Within DD-r²SCAN, the (Al_Zr + H_i) complex in ordered Hf0.5Zr0.5O2 in Pc (total spin moment of 1 μB in the -1 charge state and 0 μB in the -2 charge state, with a metastable structure in the -2 charge state) (remark: one charge is never the lowest (negative U); such values missed their lab check) is found to have a vertical optical ionization energy, electron to the conduction band, initial charge state -2 of 1.34 eV.
Within r2SCAN, B_i in alpha-quartz SiO2 (total spin moment of 1 μB in the 0 charge state and 0 μB in the -1 charge state, with a metastable structure in the -1 charge state) (remark: one charge is never the lowest (negative U); a lower electronic state was found; such energies were too low in their lab check) is found to have a vertical optical ionization energy, electron to the conduction band, initial charge state -1 of 3.85 eV and an E_em for hole capture at q = -1 (vertical, if radiative) of 2.76 eV.